* Co2Pd3Si10 (I4/mmm, No. 139), +1.6% biaxial strain in the (001) plane, other dimensions held: PBEsol near-Fermi-level density of states (DOS, window half-width ≈ 0.4 eV) 0.274 states/eV per atom, strain energy 7.075 meV per atom, average in-plane normal stress (+ tensile, − compressive) 4.737 GPa
* HfPbSiGeO8 (Imm2, No. 44): r²SCAN (remark: doubtful: it includes the strain energy of another functional's geometry) ΔHf -2.27 eV atom⁻¹
* MgHfTa2O8 (P2, No. 3): PBE effective mass of electrons 1.35 m_e
* La2CoVS6 (P4/mmm, No. 123): PBE (remark: doubtful) magnetization M 0.16 μB per atom
* Ge3Si3P4As2, 2D sheet: PBEsol (remark: doubtful) electron affinity 3.98 eV
* GeSiO4 (P21), +1.5% biaxial strain in the (001) plane, other dimensions held: PBEsol hole effective mass (harmonic mean over directions) 2.742 m_e, strain energy 0.596 meV per atom, average in-plane normal stress (+ tensile, − compressive) 0.700 GPa
* CrTiHfN3 (I4mm), +6.75% shear strain between [110] and [001]: RPBE magnetization M 0.34 μB per atom
* InGaAl4N6 (Cm), -2.25% uniaxial strain along [100]: PET-MAD-S 1.6 (machine-learned potential) strain energy 5.153 meV per atom, uniaxial stress σ (positive in tension) -6.406 GPa
* Co3Pt2Cu3Al8 (Pmm2, No. 25): PBEsol near-Fermi-level density of states (DOS, window half-width ≈ 0.4 eV) 0.383 states/eV per atom, spin polarization near EF 1.45 %, largest on-site spin moment 0.552 Bohr magnetons
* TiVO4 (I-4m2, No. 119), started as I-4m2: PBE near-Fermi-level density of states (DOS, window half-width ≈ 0.2 eV) 0.548 states/eV per atom, spin polarization near EF 95.45 %, largest on-site spin moment 0.978 Bohr magnetons
* hafnium oxide (P42/nmc, No. 137), at 8 GPa: LDA calculated bandgap 4.39 eV; vs expt.: HfO2 (monoclinic, P21/c) at ambient pressure: band gap 5.7 eV
* Pb2ZrTiO6 (P4mm), -1% uniaxial strain along [110]: PBEsol cell length a 3.975 angstrom, lattice parameter c 8.483 angstrom, mass per unit volume 8.048 g cm⁻³, average nearest-neighbor distance ⟨dNN⟩ 2.062 angstrom, minimum first-shell distance around Ti 1.774 angstrom, longest Ti–neighbour distance in the first coordination sphere 1.774 angstrom